crystal, space group, system, functional, remark, result, experiment
zirconium sulfocarbide MAX phase, "P63/mmc, no. 194", -, vdW-DF-C09, "doubtful: the average over energy may be far from the value at the Fermi level itself, and can even change the other way", electronic DOS in a window of about ±0.4 eV centered on the Fermi energy 0.236 states/eV per atom, -
tetragonal BaIr2GaSn, "P4/nmm, no. 129", "neutral Ir antisite on the Sn site, 30-atom host supercell, chemical potentials taken from the elemental phases", HSE06 hybrid DFT, doubtful: it includes the strain energy of another functional's geometry, E_form 1.9 eV, -
monoclinic La3Zn8In3, "C2/m, no. 12", "neutral O interstitial, 28-atom host supercell, chemical potentials taken from the elemental phases", optPBE-vdW, doubtful: it includes the strain energy of another functional's geometry, E_form -3.2 eV, -
MgPd3P, -, "(010)-oriented slab, thickness t ≈ 8 Å (ordered-cell indices), Zn substitution at the outermost Mg sites", HISS+SOC, -, work function Φ 5.0 eV, -
orthorhombic Cu3NiO4, "Fmmm, no. 69", -, r2SCAN+rVV10, -, computed energy gap 0.0 eV, -
tetragonal Ta3B2, "P4/mbm, no. 127", "F on the B site, 1-in-12 replacement", DFT (PBEsol), -, substitutional energy 1.2 eV, -
trigonal Mn2Ga2Si, "P-3m1, no. 164", "(0001)-oriented surface, 5.0 Å thin film", DFT (PBEsol), -, surface formation energy 1.8 J/m2, -
tetragonal Sr2PtNSb, "P4/mmm, no. 123", "Pb on the Sb site, 1-in-6 replacement", r2SCAN meta-GGA, -, a 5.723 angstrom; unit-cell edge length c 3.770 angstrom; ⟨d⟩ from the doped site to its 8 NNs 3.450 angstrom; ΔV_atom/V_atom 0.321 %, -
alpha2-trititanium aluminide, -, "Pd on the Al site, 1-in-6 replacement", r2SCAN meta-GGA, -, computed energy gap between occupied and unoccupied states 0.000 eV, -
orthorhombic Sc3Se, "Cmcm, no. 63", "(001)-oriented surface, 16.9 Å thin film", DFT (PBEsol), -, work function Φ 3.3 eV, -
Fr2SnI4, I4/mmm, "(100) surface, 12.3 Å film", HSE06 hybrid DFT, -, surface formation energy 0.0 J/m2, -
orthorhombic Hf3P, "Cmcm, no. 63", "(010)-oriented surface, 15.4 Å thin film", WC, doubtful: it includes the strain energy of another functional's geometry, surface formation energy 2.2 J/m2, -
BaCuSi2P3, P21/m, -, DFT (PBEsol), -, computed largest spacing between adjacent energy levels near the Fermi level 0.239 eV; computed energy gap between occupied and unoccupied states 0.239 eV, -
baddeleyite-type titanium(IV) oxide, "P21/c, no. 14", "Te on the Ti site, 1-in-16 replacement", HSE06 hybrid DFT, doubtful: two programs disagree under PBEsol, substitutional energy 8.2 eV, -
orthorhombic InGa5Al2N8, "C222, no. 21", -, HSE06 hybrid DFT, -, computed largest spacing between adjacent energy levels near the Fermi level 3.043 eV; computed energy gap between occupied and unoccupied states 3.043 eV, -
tetragonal Ca2Ir3ZnGa4, "P-4m2, no. 115", "Hg on the Ga site (site 2 of 3), 1-in-16 replacement", DFT (PBEsol), -, substitutional energy 1.6 eV, -
MoSi2-type Au2Al, "I4/mmm, no. 139", "(100)-oriented surface, 11.7 Å thin film", MVS, -, computed energy gap 0.0 eV, "bulk Au2Al (phase not stated): band gap 0 eV (metallic, no gap)"
rhombohedral V2WMo2, "R-3m, no. 166", "(10-11)-oriented surface, 7.2 Å thin film", r2SCAN meta-GGA, -, surface formation energy 3.4 J/m2, -
Cr15Co, Pm-3m, -, DFT (PBEsol), doubtful, electronic DOS in a window of about ±0.4 eV centered on the Fermi energy 0.835 states/eV per atom; spin polarization near EF 13.37 %; largest on-site spin moment 0.972 μB, -
Ta3Mo2, I4/mmm, "Pb substituting for Mo, 1 in 10", DFT-LDA, doubtful: it includes the strain energy of another functional's geometry, substitutional energy 1.9 eV, -
Au5Ag4, I4/mmm, -, DFT (PBEsol), -, volume 17 Å³ per atom, -
tetragonal V7Ni, "I4/mmm, no. 139", "Mn on the Ni site, 1-in-4 replacement", HSE06 hybrid DFT, doubtful: it includes the strain energy of another functional's geometry, substitutional energy 1.0 eV, -
orthorhombic ScCu2Si, "Cmcm, no. 63", "Sn on the Si site, 1-in-8 replacement", DFT (PBEsol), -, electronic DOS in a window of about ±0.4 eV centered on the Fermi energy 0.437 states/eV per atom, -
TiW2AgAl5, Fmm2, "(010) surface, 20.2 Å film", WC, -, electronic DOS in a window of about ±0.2 eV centered on the Fermi energy 0.708 states/eV per atom, -